| compound | symmetry | system | method | remark | result |
|---|---|---|---|---|---|
| reaction MnCl(CO)(g) + e⁻ → Mn(CO)⁺(g) + Cl(g) + 2e⁻ | - | - | r2SCAN-D4//ωB97X-D3(BJ) | not checked against measurements | thermochemical threshold energy at 0 K 11.45 eV |
| dissociation of an isolated WHCl₄ molecule into WCl₄ and H⁻ upon capture of a free electron | - | - | B2GP-PLYP-D3(BJ)//ωB97X-D3(BJ) | not checked against measurements | thermochemical threshold energy at 0 K 1.37 eV |
| alpha-quartz SiO2 | P3221 | Al on Si's site next to B on Si's site, charge -1, spin 1/2, about C1 symmetry, nucleus: Si with 4 O at 1.60 to 1.62 Å, 3.61 Å from the atom with the most spin | r2SCAN on HSE06 geometries | HSE06, which gave the structure, may spread the hole too far | net spin on the atom (in its Voronoi cell) 0.001 electrons |
| bare MgO(100) | - | C atom (bonded to 3 H and C; one of 4 alike) of intact adsorbed SiH3(NiPr2), coverage 0.71 per nm² | r2SCAN ΔSCF on r2SCAN+rVV10 geometries | not checked against measurements | core-level C 1s binding-energy shift (relative to C bonded to 3 H and C in gaseous SiH3(NiPr2)) -1.16 eV; initial-state part of the C 1s shift (relative to C bonded to 3 H and C in gaseous SiH3(NiPr2)) -0.42 eV; final-state (screening) part of the C 1s shift (relative to C bonded to 3 H and C in gaseous SiH3(NiPr2)) -0.74 eV |
| the gas-phase dissociative ionization e⁻ + tBuI → tBu⁺ + I + 2 e⁻ | - | parent molecule: tert-butyl iodide | ωB97M-V//ωB97X-D3(BJ) | - | thermochemical threshold energy at 0 K 8.83 eV |
| BH₃ on Mo(110) | - | - | optB88-vdW//rev-vdW-DF2 | the same calculation in rev-vdW-DF2 missed its lab check | adsorption energy (negative if bound) -2.81 eV |
| nitrogen interstitial in the subsurface region of W(110) | - | N coverage 5.3 atoms/nm² (3 per cell), most weakly bound atom at its most stable subsurface site within 2.15 Å of the surface, the rest staying adsorbed | r2SCAN+rVV10 on rescaled rev-vdW-DF2 geometries | the same calculation in rev-vdW-DF2 missed its lab check on pure metals | energy relative to N on the surface 2.03 eV |
| amorphous TiO₂ with 4.1 OH/nm² | - | reaction O-H* + HfCl4 → O-HfCl3* + HCl at a full inhibitor layer of trimethoxy(propyl)silane (bound by Si(nPr)(OMe)3 + H* → SiC5H13O2* + CH4O; 2.0 per nm²), less one molecule per cell,, 1.46 nm² of surface per supercell | r2SCAN+rVV10 | not checked against measurements; one patch of a glass that a learned potential made | reaction energy (from the separated reactants to the adsorbed products) -1.25 eV; reaction energy (from the separated reactants to the separated products) -0.68 eV |
| low-density a-InGaZnO₄ model with ρ = 5.24 g·cm⁻³ | - | Zn atom (bonded to 4 O at 1.92 to 2.09 Å), defect-free, melt-quenched sample 3 | r2SCAN with semicore states | such values missed their lab check; a learned potential made the glass | quadrupole coupling C_Q of ⁶⁷Zn -20.6 MHz |
| surface-hydroxylated m-HfO₂(1̄11) (2.3 OH_t and 2.3 OH_br per nm²) | - | surface Hf atom (bonded to 6 O, and to C of the adsorbate; 1.6 Å below the adsorbate-free surface's top heavy atom) beside intact adsorbed RuCp2, surface concentration Γ = 0.76 nm⁻² | PBEsol ΔSCF on r2SCAN+rVV10 geometries | its lab check passed, but had no case like this; its calibration, in a metal, may not carry over; less sure, as electrons probably drifted into a level that the hole pulls down; less sure for a transition metal in a compound | core-level Hf 4f7/2 binding energy (from the vacuum level of the adsorbate-free surface, calibrated to one measured line) 21.17 eV |
| Ru(0001)/N/Ru(0001) sandwich (hcp Ru, 3.5 N atoms per nm²) | - | sequence from the lowest layer up, close-packed atomic rows parallel to each other | r2SCAN + Landauer transport | this method missed its lab check on sharp joins of pure metals; an idealized interface | specific resistance 0.474 fΩ m²; mean electron reflection probability 44.6 %; Landauer conductance per area 0.9403 ×10¹⁵ S/m² |
| a-InZnO (In:Zn = 1:1) | - | In atom (bonded to 6 O at 2.05 to 2.42 Å), defect-free, melt-quenched sample 4 | r2SCAN with semicore states | such values missed their lab check, which had only other elements; a learned potential made the glass | quadrupole coupling C_Q of ¹¹⁵In -203 MHz |
| dissociative electron ionisation of an isolated ReCl molecule (products: Re, Cl⁺, 2 e⁻) | - | - | CCSD(T)//ωB97X-D3(BJ) | not checked against measurements; includes a large, rough spin-orbit shift; a ground state's spin is unsure | thermochemical threshold energy at 0 K 16.08 eV |
| aqueous [SnF3(OH)2(H2O)]⁻ | - | octahedral, singlet | ωB97M-V/SMD//B3LYP-D4 with no outer waters | - | HOMO energy -10.979 eV; LUMO energy (may be a diffuse state) 0.341 eV; continuum solvation energy -327.3 kJ/mol; dipole moment (about the center of mass) 10.12 D |
| oxygen vacancy near the a-SiO₂/a-InGaZnO₄ interface | - | interface 2, depth 2.2 Å into a-InGaZnO₄, CN(Ga) = 1, CN(Zn) = 2 | HSE06 | one site in one model; a metastable level; the glass itself may hold the carrier; this method missed its lab check; includes rebonding | vertical level above valence band of amorphous InGaZnO4 (charge +1 to 0) 3.11 eV; relaxation energy after the vertical transition (charge +1 to 0) 1.01 eV; vertical level above valence band of amorphous InGaZnO4 (charge 0 to +1) 0.21 eV; relaxation energy after the vertical transition (charge 0 to +1) 1.89 eV; mass-weighted displacement ΔQ between the charge states (+1/0) 22.5 amu^½ Å |
| reactant complex for MoOCl₄(g) + Si(OH)(OSiH₃)₃(g) → MoO(OSi(OSiH₃)₃)Cl₃(g) + HCl(g) | - | singlet; second reactant: a molecular model of a lone silanol; surface modeled: silica | ωB97X-D3(BJ) | - | H-Cl distance (bond that the reaction forms) 2.63 Å; H-Cl Mayer bond order (bond that the reaction forms) 0.00 |